Computed values

r2SCAN predicts that ZrRhPdGa (I-4m2) has a R(450 nm) of 52 %, a R(550 nm) of 54 %, a R(633 nm) of 52 % and a R(650 nm) of 52 %.
r2SCAN gives RbIrCdIn2 (P4/mmm) a R(450 nm) of 46 %, a R(550 nm) of 42 %, a R(633 nm) of 41 % and a R(650 nm) of 41 %.
r2SCAN gives Sr5In5Si (P-6m2) a R(450 nm) of 54 %, a R(550 nm) of 58 %, a R(633 nm) of 58 % and a R(650 nm) of 57 %.
r2SCAN gives LaYAlSi (Amm2) a R(450 nm) of 48 %, a R(550 nm) of 44 %, a R(633 nm) of 45 % and a R(650 nm) of 46 %.
r2SCAN gives TiZnInGa (Pmmm) a R(450 nm) of 50 %, a R(550 nm) of 55 %, a R(633 nm) of 54 % and a R(650 nm) of 54 %.
r2SCAN gives Zr5Ge3N (P63/mcm) a R(450 nm) of 46 %, a R(550 nm) of 45 %, a R(633 nm) of 48 % and a R(650 nm) of 47 %.
r2SCAN gives Mg14ZnAl (P4/mmm) a R(450 nm) of 90 %, a R(550 nm) of 91 %, a R(633 nm) of 90 % and a R(650 nm) of 90 %.
r2SCAN+rVV10 gives La6MgTe8 (Fm-3m) a R(450 nm) of 24 %, a R(550 nm) of 16 %, a R(633 nm) of 16 % and a R(650 nm) of 16 %.
r2SCAN predicts that Mg14AlSb (P-6m2) has a R(450 nm) of 85 %, a R(550 nm) of 85 %, a R(633 nm) of 85 % and a R(650 nm) of 84 %.
r2SCAN gives Y3Ni3Ga (Cmcm) a R(450 nm) of 53 %, a R(550 nm) of 54 %, a R(633 nm) of 55 % and a R(650 nm) of 56 %.
r2SCAN+rVV10 gives La6P5F (C2/m) a R(450 nm) of 28 %, a R(550 nm) of 29 %, a R(633 nm) of 28 % and a R(650 nm) of 27 %.
r2SCAN+rVV10 predicts that ordered La2BiSb0.5P0.5 (P2/m) has a R(450 nm) of 40 %, a R(550 nm) of 35 %, a R(633 nm) of 32 % and a R(650 nm) of 33 %.